First-principles data

Crystal	Symmetry	System	Method	Largest long-lived d-shell local moment in the paramagnetic state [μB]	Maximum instantaneous local moment of a d shell [μB]
inverse Heusler Fe2CoSi	-	+1% biaxial strain parallel to (001)	PBEsol+DMFT	2.403	2.648
Fe5Al3	Cmmm	-1.5% uniaxial strain along [001]	PBEsol+DMFT	2.048	2.430